Calculated properties

[r²SCAN+rVV10] intermetallic La₁₁Ni₄Zn₉ in Cmmm, no. 65: bulk modulus = 50 GPa
[HSE] Mg2CdZnSe4 in I-42m: lattice thermal conductivity along a at 300 K by the Boltzmann equation in HSE06 = 8.54 W/(m K), lattice thermal conductivity along b at 300 K by the Boltzmann equation in HSE06 = 8.54 W/(m K), lattice thermal conductivity along c at 300 K by the Boltzmann equation in HSE06 = 6.83 W/(m K), free path beyond which half of the heat is carried at 300 K by the Boltzmann equation in HSE06 = 118.5 nm, mean lattice thermal conductivity with one isotope of each element at 300 K by the Boltzmann equation in HSE06 = 8.29 W/(m K), share of the heat-carrying phonons' scattering that is by four-phonon collisions at 300 K by the Boltzmann equation in HSE06 = 15.2 %
[r²SCAN] Cu2ZnSiTeS3 in P1: volume = 20 Å³ per atom
[r²SCAN] Rb₂CdSnO₄ (rubidium cadmium tin oxide) in I-4, no. 82: largest coupling of a longitudinal thickness vibration = 8.4 %, largest longitudinal piezoelectric stress coefficient = 0.75 C/m², largest transverse coefficient e31,f of a clamped film = 1.86 C/m², largest longitudinal piezoelectric voltage coefficient = 478.2 mV m/N, largest harvesting figure e31,f²/ε = 26.7 GPa, hydrostatic piezoelectric coefficient = 0.0 pC/N